Simulation summary

At the r²SCAN level, La₃Mg₃AuTl₂ in P-62m shows an electrons per atom (filled shells, La 5d) of 2.3, a band centre from the Fermi level (filled shells, La 5d) of -1.44 eV, an electrons per atom (filled shells, La 4f) of 0.1, a band centre from the Fermi level (filled shells, La 4f) of -1.08 eV, an electrons per atom (filled shells, Au 5d) of 9.6 and a band centre from the Fermi level (filled shells, Au 5d) of -4.70 eV.
At the r²SCAN level, NbNi₃Au₂ in Cmmm shows an electrons per atom (filled shells, Nb 4d) of 4.4, a band centre from the Fermi level (filled shells, Nb 4d) of -3.40 eV, an electrons per atom (filled shells, Ni 3d) of 8.9, a band centre from the Fermi level (filled shells, Ni 3d) of -1.93 eV, an electrons per atom (filled shells, Au 5d) of 9.6 and a band centre from the Fermi level (filled shells, Au 5d) of -5.27 eV.
At the r²SCAN level, La₂SF₄ in R-3m shows an electrons per atom (filled shells, F 2p) of 5.5 and a band centre from the valence band top (filled shells, F 2p) of -4.30 eV.
At the r²SCAN level, LaSc₅Al₄ in P4/mmm shows an electrons per atom (filled shells, Al 3p) of 2.4 and a band centre from the Fermi level (filled shells, Al 3p) of -2.64 eV.
According to r2SCAN+rVV10, RbSnBrCl₂ in P2₁/m has an electrons per atom (filled shells, Rb 4p) of 6.0, a band centre from the valence band top (filled shells, Rb 4p) of -9.53 eV, an electrons per atom (filled shells, Sn 5s) of 1.8, a band centre from the valence band top (filled shells, Sn 5s) of -4.67 eV, an electrons per atom (filled shells, Sn 5p) of 1.6 and an electrons per atom (filled shells, Br 4p) of 5.5.
According to r²SCAN, Ag₆AmF₁₂ in P-1 has an electrons per atom (filled shells, Ag 4d) of 9.7, a band centre from the valence band top (filled shells, Ag 4d) of -1.52 eV, an electrons per atom (filled shells, Am 6d) of 1.1, a band centre from the valence band top (filled shells, Am 6d) of -4.99 eV, an electrons per atom (filled shells, Am 5f) of 5.8 and a band centre from the valence band top (filled shells, Am 5f) of -1.58 eV.
According to r2SCAN+rVV10, KLi₂VS₄ in Ama2 has an electrons per atom (filled shells, K 3p) of 6.0, a band centre from the valence band top (filled shells, K 3p) of -13.22 eV, an electrons per atom (filled shells, V 3d) of 3.8, a band centre from the valence band top (filled shells, V 3d) of -2.48 eV, an electrons per atom (filled shells, S 3p) of 4.8 and a band centre from the valence band top (filled shells, S 3p) of -1.97 eV.
At the r²SCAN level, Sr₂ZnIn in P4/mmm shows an electrons per atom (filled shells, Zn 3d) of 10, a band centre from the Fermi level (filled shells, Zn 3d) of -7.11 eV, an electrons per atom (filled shells, In 5s) of 1.7, a band centre from the Fermi level (filled shells, In 5s) of -5.07 eV, an electrons per atom (filled shells, In 5p) of 2.9 and a band centre from the Fermi level (filled shells, In 5p) of -1.08 eV.
According to r²SCAN, RbIn₄ in I4/mmm has an electrons per atom (filled shells, Rb 4p) of 6.0, a band centre from the Fermi level (filled shells, Rb 4p) of -12.06 eV, an electrons per atom (filled shells, In 5s) of 1.2, a band centre from the Fermi level (filled shells, In 5s) of -5.29 eV, an electrons per atom (filled shells, In 5p) of 2.0 and a band centre from the Fermi level (filled shells, In 5p) of -2.57 eV.
According to r²SCAN, cubic Rb₂TiF₆ has an electrons per atom (filled shells, Rb 4p) of 6.0, a band centre from the valence band top (filled shells, Rb 4p) of -6.30 eV, an electrons per atom (filled shells, Ti 3d) of 1.8, a band centre from the valence band top (filled shells, Ti 3d) of -2.21 eV, an electrons per atom (filled shells, F 2p) of 5.6 and a band centre from the valence band top (filled shells, F 2p) of -1.06 eV.
At the r²SCAN level, WRu₃ in I4/mmm shows an electrons per atom (filled shells, W 5d) of 4.8, a band centre from the Fermi level (filled shells, W 5d) of -3.14 eV, an electrons per atom (filled shells, Ru 4d) of 7.2 and a band centre from the Fermi level (filled shells, Ru 4d) of -2.97 eV.
At the r2SCAN+rVV10 level, TmBi in Fm-3m shows an electrons per atom (filled shells, Tm 5d) of 2.0, an electrons per atom (filled shells, Bi 6s) of 1.6, a band centre from the Fermi level (filled shells, Bi 6s) of -11.02 eV, an electrons per atom (filled shells, Bi 6p) of 3.9 and a band centre from the Fermi level (filled shells, Bi 6p) of -2.51 eV.
According to r²SCAN, YHfZn₄ in Pmmm has an electrons per atom (filled shells, Y 4d) of 2.7, a band centre from the Fermi level (filled shells, Y 4d) of -2.01 eV, an electrons per atom (filled shells, Hf 5d) of 3.6, a band centre from the Fermi level (filled shells, Hf 5d) of -1.81 eV, an electrons per atom (filled shells, Zn 3d) of 9.9 and a band centre from the Fermi level (filled shells, Zn 3d) of -7.27 eV.
According to r2SCAN+rVV10, C₁₂H₁₈N₈O₂ in P-1 has an electrons per atom (filled shells, N 2p) of 3.8 and a band centre from the valence band top (filled shells, N 2p) of -5.16 eV.
At the r2SCAN+rVV10 level, AlSb₂S₄Cl in C2/m shows an electrons per atom (filled shells, Al 3p) of 1.6, an electrons per atom (filled shells, Sb 5s) of 1.9, a band centre from the valence band top (filled shells, Sb 5s) of -8.05 eV, an electrons per atom (filled shells, Sb 5p) of 2.4, an electrons per atom (filled shells, S 3p) of 4.6 and a band centre from the valence band top (filled shells, S 3p) of -2.72 eV.
According to r2SCAN+U, Cd2MnPuO6 in R-3 has an electrons per atom (filled shells, Cd 4d) of 9.9, a band centre from the valence band top (filled shells, Cd 4d) of -7.52 eV, an electrons per atom (filled shells, Mn 3d) of 4.7, a band centre from the valence band top (filled shells, Mn 3d) of -4.48 eV, an electrons per atom (filled shells, Pu 6d) of 1.6 and a band centre from the valence band top (filled shells, Pu 6d) of -4.00 eV.
At the r2SCAN+rVV10 level, CaYIn₂Te₄ in P2/m shows an electrons per atom (filled shells, Te 5p) of 4.7 and a band centre from the Fermi level (filled shells, Te 5p) of -2.55 eV.
According to r²SCAN, La₂₁Mn₈Si₇C₁₂ in Fm-3m has an electrons per atom (filled shells, La 5d) of 2.0, a band centre from the Fermi level (filled shells, La 5d) of -2.09 eV, an electrons per atom (filled shells, La 4f) of 0.2, a band centre from the Fermi level (filled shells, La 4f) of -1.61 eV, an electrons per atom (filled shells, Mn 3d) of 5.7 and a band centre from the Fermi level (filled shells, Mn 3d) of -2.62 eV.
At the r2SCAN+rVV10 level, AuAlS₂ in C2/c shows an electrons per atom (filled shells, Au 5d) of 9.6, a band centre from the valence band top (filled shells, Au 5d) of -2.53 eV, an electrons per atom (filled shells, Al 3p) of 1.6, an electrons per atom (filled shells, S 3p) of 4.7 and a band centre from the valence band top (filled shells, S 3p) of -3.10 eV.
According to r²SCAN, BiPtScO6 in P42nm has an electrons per atom (filled shells, Sc 3d) of 1.1, a band centre from the valence band top (filled shells, Sc 3d) of -3.68 eV, an electrons per atom (filled shells, O 2p) of 4.9 and a band centre from the valence band top (filled shells, O 2p) of -3.37 eV.
According to r2SCAN+U, LiMnAlO4 in Imma has an electrons per atom (filled shells, Mn 3d) of 4.8, a band centre from the valence band top (filled shells, Mn 3d) of -3.48 eV, an electrons per atom (filled shells, Al 3p) of 0.6, a band centre from the valence band top (filled shells, Al 3p) of -3.49 eV, an electrons per atom (filled shells, O 2p) of 5.1 and a band centre from the valence band top (filled shells, O 2p) of -2.32 eV.
At the r²SCAN level, Y₃TcO₇ in C222₁ shows an electrons per atom (filled shells, Y 4d) of 1.1, a band centre from the valence band top (filled shells, Y 4d) of -3.59 eV, an electrons per atom (filled shells, Tc 4d) of 4.5, a band centre from the valence band top (filled shells, Tc 4d) of -4.27 eV, an electrons per atom (filled shells, O 2p) of 4.9 and a band centre from the valence band top (filled shells, O 2p) of -3.24 eV.
At the r²SCAN level, La₃Rh₂Sn₇ in Cmmm shows an electrons per atom (filled shells, La 5d) of 2.2, a band centre from the Fermi level (filled shells, La 5d) of -2.30 eV, an electrons per atom (filled shells, La 4f) of 0.2, a band centre from the Fermi level (filled shells, La 4f) of -1.31 eV, an electrons per atom (filled shells, Rh 4d) of 8.5 and a band centre from the Fermi level (filled shells, Rh 4d) of -2.60 eV.
At the r²SCAN level, Dy₃GaO₆ in Cmc2₁ shows an electrons per atom (filled shells, Dy 5d) of 1.2, a band centre from the valence band top (filled shells, Dy 5d) of -2.33 eV, an electrons per atom (filled shells, Ga 4s) of 0.5, a band centre from the valence band top (filled shells, Ga 4s) of -5.17 eV, an electrons per atom (filled shells, Ga 4p) of 0.8 and a band centre from the valence band top (filled shells, Ga 4p) of -3.06 eV.